First-principles data

Nd-doped rutile TiO<sub>2</sub> with 2 Nd replacing Ti and 1 O vacancy per 16 formula units, relaxed to zero stress, lowest-energy configuration sampled, SG P1; HSE06 on r2SCAN+rVV10 geometries (remark: not checked against measurements; the rutile cell is partly reconstructed; the rutile cell can't hold a distortion that may lower it; 4f levels left out); calculated band-gap energy: 3.7 eV
amorphous MoO3 with 4.1 OH per nm² (a model of molybdenum's native oxide), carrying the product of Mo(CO)6 → Mo(CO)5* + CO, H2 adsorbed, simulation cell cross-section 1.46 nm²; HSE06-D3(BJ)//r2SCAN+rVV10 (remark: not checked against measurements; one patch of a glass that a learned potential made; the precursor's own reaction is doubtful); adsorption energy for molecular (undissociated) adsorption, negative if favorable: -0.18 eV
SiH<sub>2</sub>F* → SiHF* + H* on the Si/Ti-terminated C54-TiSi<sub>2</sub>(131) surface (lattice parameters a < b < c); RPBE//rev-vdW-DF2; forward activation barrier from the adsorbed reactant: 0.57 eV
rutile TiO2 with 2 Y for Ti and 1 Mo for Ti in 8 formula units, lowest arrangement found, stress-free, space group Imm2, the ideal rutile cell's axes a ≤ b; PBEsol (remark: not checked against measurements; undoped rutile TiO2 comes out much too soft; includes local shifts around the defects); mean Ti polar displacement ⟨u<sub>a</sub>⟩: 0.045 angstrom; average b-axis polar displacement of titanium atoms: 0.045 angstrom; mean polar off-centring of titanium along the c axis: 0.000 angstrom
reaction RuI<sub>2</sub>(CO)(g) + e⁻ → RuI(CO)⁺(g) + I(g) + 2e⁻; ωB97M-V//ωB97X-D3(BJ) (remark: not checked against measurements; includes a large, rough spin-orbit shift); thermodynamic threshold energy at 0 K: 10.38 eV
gaseous GaMe2(StBu)⁻, doublet, anion of: (tert-butanethiolato)dimethylgallium; ωB97X-D3(BJ); Ga–C interatomic distance (central atom to ligand): 2.033 angstrom; Ga-S internuclear distance: 2.346 angstrom; bond angle ∠(C–Ga–C): 111 degrees; smallest C–Ga–S bond angle: 102 degrees; θ<sub>max</sub>(C–Ga–S): 110 degrees
Al(CH<sub>3</sub>)<sub>3</sub>Cl* dissociation into Al(CH<sub>3</sub>)<sub>2</sub>Cl* and CH<sub>3</sub>* on Co(0001); harmonic transition-state theory on optB88-vdW//rev-vdW-DF2 (remark: the same calculation in rev-vdW-DF2 missed its lab check on barriers; a bond is so stretched that an adsorbate may be little more than its pieces; a reactant or product has no intact minimum); 200 °C forward rate constant, log10(k/s⁻¹): 12.2; 300 °C forward rate constant, log10(k/s⁻¹): 12.2; 400 °C forward rate constant, log10(k/s⁻¹): 12.2
gaseous trimethoxy(phenyl)silane (SiPh(OMe)3), C atom (bonded to H and 2 C; C-C 1.39 Å; the lower in binding energy of 2 such; one of 2 alike), gas phase, single molecule; HSE06 ΔSCF on r2SCAN+rVV10 geometries; vacuum-referenced C 1s core-level binding energy calibrated against one experimental peak: 290.19 eV; C 1s core-level shift with respect to C bound to 4 H atoms in gaseous CH<sub>4</sub>: -0.65 eV